Calculated properties

Within SevenNet-l3i5 (machine-learned potential), VPb2 (space group Fddd) is found to have a compression modulus of 72 GPa.